According to GAM, a (010)-oriented film of ScHfAu<sub>4</sub> (~9 Å slab cut parallel to {100} of the tetragonal parent structure, with Hg occupying the outermost Au sites) has a work function of 3.86 eV.
At the HSE06 hybrid DFT level, the (010) surface of NbRu4CuAl4 in Amm2 (6.3 Å film) shows a work function of 4.67 eV.
According to HSE06 hybrid DFT, the (10-10) facet of trigonal PdNiSn<sub>2</sub> in P-3m1 (thickness t = 13.9 Å) (remark: doubtful) has a work function of 4.20 eV.
At the DFT-LDA level, the (100) surface of D023 ZrAl3 in I4/mmm (8.0 Å film) shows a work function of 4.43 eV. Measurements on ZrAl3 (phase not stated) find a work function of 3.31 eV (1400 K, approximate).
At the optB88-vdW level, the (010) facet of monoclinic V<sub>4</sub>W<sub>5</sub> in C2/m (thickness t = 8.6 Å) shows a work function of 4.97 eV.
At the DFT (PBEsol) level, the (100) facet of monoclinic Ni<sub>4</sub>ZnO<sub>5</sub> in C2/m (thickness t = 4.3 Å) (remark: not the ground state) shows a work function of 6.48 eV.
According to r2SCAN+SOC, the (0001) surface of Pt3Cu2 in R-3m (10.8 Å film) has a work function of 5.71 eV.
According to rev-vdW-DF2, the (100) facet of monoclinic Pd<sub>5</sub>Sn in C2/m (thickness t = 12.4 Å) has a work function of 4.76 eV.
At the N12 level, the (100) facet of tetragonal SrAu<sub>2</sub>Al<sub>2</sub> in P4/nmm (thickness t = 8.9 Å) shows a work function of 3.42 eV.
According to r2SCAN meta-GGA, the (100) facet of tetragonal U<sub>2</sub>Pt<sub>2</sub>In in P4<sub>2</sub>/mnm (thickness t = 14.8 Å) (remark: doubtful) has a work function of 3.39 eV.
According to vdW-DF2, a (110)-oriented film of Hf<sub>3</sub>SiN (~10 Å thick, indexed on the ordered crystal's axes, outermost Hf replaced by Zr) has a work function of 3.88 eV.
At the DFT (PBEsol) level, the (11-20) facet of hexagonal V<sub>4</sub>ZnGeC<sub>2</sub> in P-6m2 (thickness t = 4.4 Å) shows a work function of 4.09 eV.
According to r2SCAN+D3(BJ)-ATM, the (001) facet of orthorhombic ZrPdGe in Pnma (thickness t = 11.5 Å) has a work function of 3.56 eV.
According to MGGAC, a two-dimensional structure of rhombohedral Ag<sub>2</sub>CrBr<sub>6</sub> in R-3 (1-layer-thick film) has a work function of 6.84 eV.
At the WC level, the (10-10) facet of rhombohedral W<sub>2</sub>Co<sub>3</sub>Ni<sub>3</sub> in R32 (thickness t = 7.7 Å) (remark: doubtful) shows a work function of 4.42 eV.
At the vdW-DF2 level, the (10-10) facet of hexagonal CaZnIn in P-62m (thickness t = 6.3 Å) shows a work function of 3.28 eV.
According to r2SCAN meta-GGA, a (11-20)-oriented film of MoRuGe (around 8 Å in thickness, indices relative to the ordered structure's axes) has a work function of 4.66 eV.
According to mBEEF, a (100)-oriented film of Nb<sub>2</sub>In<sub>5</sub> (~10 Å thick, outermost In replaced by Ga) has a work function of 4.16 eV.
According to DFT-LDA, a (010)-oriented film of AgInTiS<sub>3</sub> (around 8 Å in thickness, indices relative to the ordered structure's axes) (remark: doubtful) has a work function of 4.68 eV.
According to r2SCAN meta-GGA, the (010) surface of Ge3Te4 in C2/m (9.9 Å film) (remark: doubtful: the cells may differ in a second way, such as a distortion that only some of them made, so their differences needn't come from the stated change) has a work function of 4.78 eV.
According to r2SCAN+SOC, the (110) surface of VMoRu in P4/nmm (8.5 Å film) has a work function of 4.64 eV.
According to mBEEF, the (110) surface of MoCoGa in F-43m (5.9 Å film) has a work function of 4.44 eV.
According to r2SCAN+SOC, the (100) facet of orthorhombic AuAl in Pnma (thickness t = 9.3 Å) has a work function of 4.24 eV.
At the HSE06 hybrid DFT level, the (110) facet of tetragonal MnFe<sub>3</sub>CoNi in P4mm (thickness t = 5.2 Å) (remark: doubtful) shows a work function of 4.62 eV.
At the r2SCAN meta-GGA level, the (101) facet of tetragonal MnGe<sub>2</sub> in I4/mcm (thickness t = 13.2 Å) shows a work function of 4.46 eV.
According to DFT (PBEsol), the (110) facet of cubic Rh<sub>2</sub>ZnGe in Fm-3m (thickness t = 6.3 Å) has a work function of 4.86 eV.
According to DFT-LDA, the (110) facet of orthorhombic Ag<sub>2</sub>O<sub>3</sub> in Fdd2 (thickness t = 4.0 Å) has a work function of 6.58 eV.
At the r2SCAN+rVV10 level, the (010) surface of NbRu3Ni2Al4 in Amm2 (4.2 Å film) shows a work function of 4.86 eV.
At the r2SCAN meta-GGA level, the (100) facet of tetragonal LaScTiIr<sub>2</sub> in I-4m2 (thickness t = 4.3 Å) shows a work function of 3.01 eV.
At the HSE06 hybrid DFT level, a (110)-oriented film of Y<sub>4</sub>AgAl<sub>3</sub> (around 10 Å in thickness) shows a work function of 3.33 eV.
At the DFT (PBEsol) level, the (100) facet of monoclinic Fe<sub>5</sub>Pt<sub>5</sub>Pd<sub>2</sub> in C2/m (thickness t = 12.1 Å) shows a work function of 4.87 eV.
According to r2SCAN meta-GGA, the (10-10) facet of hexagonal Ca<sub>3</sub>ZnAl<sub>3</sub>Sn<sub>2</sub> in P-62m (thickness t = 6.3 Å) has a work function of 3.47 eV.